Computed values

(10-10) Mg2Ag3In surface [P-3m1, No. 164], 12.2 Å film by HSE06 → calculated band gap 0.00 eV
Hf2Co2Zn, thin (010)-oriented layer, about 10 Å thick (on the ordered crystal's own axes), with Fe for the outermost Co by r²SCAN → magnetic moment 0.36 μB per atom
RhPdCu6 [P4/mmm, No. 123] by HSE06 → density of states within about 0.4 eV of the Fermi level 0.363 states/eV per atom
(11-20) PdNi7 surface [R-3m, No. 166], 6.3 Å film by PBEsol → calculated band gap 0.00 eV
Ta2CdBr6 [C2/m, No. 12] by r2SCAN+D3(BJ) → formation energy -0.95 eV per atom
CsK2InCl6 [R3] by HSE06 → lattice constant a 7.744 Å, lattice constant c 20.38 Å
(11-20) aluminum diboride surface [P6/mmm, No. 191], 4.5 Å film by r²SCAN (remark: doubtful) → work function 5.02 eV
Ru4CoNi2 [Fmm2, No. 42] by BEEF-vdW → density of states within about 0.4 eV of the Fermi level 1.397 states/eV per atom, spin polarisation near the Fermi level -2.35 %, largest spin moment on one atom 0.854 μB
CsKAs2P [Fmmm, No. 69], Pb incorporated on the As sublattice (Pb_As), 1 in 12 by r²SCAN → net spin moment of the cell 1 μB, largest spin moment on one atom 0.127 μB
chalcopyrite copper gallium selenide [I-42d, No. 122], Nb incorporated on the Ga sublattice (Nb_Ga), 1 in 10 by AM05 → net spin moment of the cell 1.926 μB, largest spin moment on one atom 1.228 μB
AgAuS2 [P-1, No. 2] by PBEsol → density of states within about 0.4 eV of the Fermi level 0.168 states/eV per atom
RuPtNi2Al4 [P4mm, No. 99], neutral Ru vacancy (V_Ru), 32-atom cell, from the pure elements by optB88-vdW (remark: doubtful: it includes the strain energy of another functional's geometry) → formation energy 1.54 eV
Ti2IrSi2 [C2/m] by r²SCAN → density of states within about 0.4 eV of the Fermi level 0.590 states/eV per atom
EuFCl [P4/nmm, No. 129] by PBEsol → magnetic moment 2.33 μB per atom
Ca2CdBi2 [Cmc21], (100) surface, 7.1 Å film by r²SCAN → electron affinity 3.67 eV
Hf2Zr5TiC4N4 [C2/m] by PBEsol → calculated band gap 0.00 eV
MgRuGa2 [P21/c], (010) surface, 3.7 Å film by r²SCAN → surface energy 1.40 J/m²
MgLaCu2, thin (10-10)-oriented layer, about 8 Å thick, with Co for the outermost Cu by PBEsol+SOC → magnetic moment 0.21 μB per atom
(010) CsRbPdSe2 surface [Imm2, No. 44], 7.6 Å film by r²SCAN → ionization energy 3.88 eV
15R-zinc(II) sulfide by B3PW91 → calculated widest gap near the Fermi level 3.748 eV, calculated gap between filled and empty levels 3.748 eV; vs measured: ZnS (phase not stated): band gap = 3.67 eV (direct)
Zr3AlN [Cmcm], (110) surface, 9.6 Å film by PBEsol → work function 3.32 eV
(11-20) CsZnAs surface [P-6m2, No. 187], 6.3 Å film by PBEsol → calculated band gap 1.04 eV
Mg3RhPd2Ga3 [P-62m], Ca substituting for Mg, 1 in 9 by HISS → density of states within about 0.4 eV of the Fermi level 0.271 states/eV per atom
Ca3SiO [Imma, No. 74], Se incorporated on the Si sublattice (Se_Si), 1 in 6 by optPBE-vdW → substitution energy -0.68 eV